Calculated properties

Formula; Case; Theory; Remark; Energy change on moving the solute from a substitutional site in bulk Rh to the segregation site [eV]
Ge at the Σ5 (210)[001] symmetric tilt grain boundary in fcc Rh; most stable interstitial site, one solute atom per 0.81 nm²; r2SCAN; this method missed its lab check; -0.27
Co at the coincidence interface of Rh(111) with TiN(001); substituting on the most compressed Rh site, one solute atom per 1.00 nm², matched at 16:11 surface cells, rotated by 4.3°, TiN strained by 2.4% and -0.8%; r2SCAN; "not checked against measurements; an idealized interface, with no sites tried inside the TiN"; -0.11